Computed values

r2SCAN+rVV10 gives the 193Ir Mössbauer parameters of Y5IrTe4 in #139 a quadrupole splitting (Ir) of 10.10 mm/s, a field gradient Vzz (Ir) of 65.5 ×10²¹ V/m² and a field gradient's asymmetry (Ir) of 0.00.